Computed values

Compound & Symmetry & Case & Functional & Remark & Result \\
\hline
InGaZnO₄ & No. 10 & Zn antisite on the In site (Zn_{In}), Ga and Zn ordered in rows, charge -1, on the In site with 6 O at 2.15 to 2.21 Å, atom: In with 6 O at 2.16 to 2.24 Å, 3.2 Å from the defect & r2SCAN ΔSCF & such values missed their lab check, which had only other elements & In 3d core-level shift relative to the same site in the perfect crystal -0.38 eV; In 3d core-level shift with respect to the site-averaged pristine bulk value -0.35 eV; initial-state contribution to the In 3d core-level shift relative to the same site in the perfect crystal -0.38 eV; ΔEB(In 3d) due to final-state effects (vs. the same site in the pristine host) 0.00 eV \\
beta-Ga₂O₃ & - & C–N complex (C_{O}–N_{O}), charge -1, on the O site with 3 Ga at 1.84 to 1.94 Å, atom: Ga with 1 C at 1.97 Å and 5 O at 1.97 to 2.25 Å, 2.0 Å from the defect & r2SCAN ΔSCF & such values missed their lab check, which had only other elements & Ga 2p core-level shift relative to the same site in the perfect crystal -0.88 eV; Ga 2p core-level shift with respect to the site-averaged pristine bulk value -0.93 eV; initial-state contribution to the Ga 2p core-level shift relative to the same site in the perfect crystal -0.59 eV; ΔEB(Ga 2p) due to final-state effects (vs. the same site in the pristine host) -0.29 eV \\
clean Cu(100) & - & ordered monolayer of the carboxylic acid C11H5F17O2 (R-COOH → RCOO* + ½ H2, R = 1H,1H,2H,2H-perfluorodecyl), coverage 2.25 molecules nm⁻², 1 per surface cell & rev-vdW-DF2 & this kind of calculation missed its lab check; such changes were mostly too negative & Φ_coated − Φ_uncoated 0.15 eV \\
a-SiO₂ (4.1 OH/nm²) & - & reaction OH* + nPrCOOH → C4H7O2* + H2O (nPrCOOH = butanoic acid), 1.45 nm² periodic slab, gas held at 10 Pa & transition-state theory on HSE06-D3(BJ)//r2SCAN+rVV10 & not checked against measurements; one patch of a glass that a learned potential made; the slab has a lower form & Arrhenius activation energy for desorption of the gaseous product at 250 °C 0.54 eV; decadic logarithm of the rate constant for release of the gaseous product from the surface in s⁻¹ at 250 °C 10.4 \\